Simulation summary

Compound; Symmetry; System; Functional; Remark; ΔE_sub [eV]
M'-LuTaO4; P2/c; Sr substituting for Lu, 1 in 4; r2SCAN+rVV10; doubtful: it includes the strain energy of another functional's geometry; 4.8
AuNiSb; F4̄3m; gold-site platinum, 1 out of 8; rev-vdW-DF2; doubtful: it includes the strain energy of another functional's geometry; -0.2